At the rev-vdW-DF2 level, Fe substituting for W in WMoS2Te2 in P3m1 (1 in 4) shows a net spin magnetization integrated over the cell of 2.003 Bohr magnetons and a largest local spin magnetic moment μ_spin of 1.880 Bohr magnetons.